Simulation summary

a search for hops corrected in HSE06 (with a learned potential, which alone relaxed some or all structures) predicts that Bi14PdBr16 (P-1) (remark: here with no correction for the supercell's size) has a Br vacancy migration barrier along the lowest-energy path (HSE06) of 0.59 eV.